Computed values

formula, symmetry, case, method, remark, minimum Al-Sb bond length in the core [angstrom], upper limit of the aluminum–antimony bond lengths at the core [angstrom]
AlSb, F-43m, "perfect screw dislocation, Burgers vector 1/2⟨110⟩, line along ⟨110⟩, core structure: shuffle set, in the middle of a six-membered ring, dipole array with cores 21 Å apart", r2SCAN, not checked against measurements, 2.61, 2.88